DFT results

When Ti3Fe2Zn [P4/mmm] (at 5 GPa) is calculated with HSE06, the frequency of the lowest Γ-point optical mode (negative values denote imaginary frequencies) is 123.9 cm⁻¹.

We ran HSE06 on magnesium metasilicate (MgSiO3) [Ibam] ([001]–[010] shear strain: +2.25%) and found that its frequency of the lowest Γ-point optical mode (negative values denote imaginary frequencies) is 28.00 cm⁻¹.

When Al2 Mg1 O6 Sn1 [P-3m1] is calculated with rVV10, the frequency of the lowest Γ-point optical mode (negative values denote imaginary frequencies) is 58.21 cm⁻¹.

We ran PBEsol on Al2 As1 In2 P3 [P-4m2] and found that its frequency of the lowest Γ-point optical mode (negative values denote imaginary frequencies) is 49.51 cm⁻¹.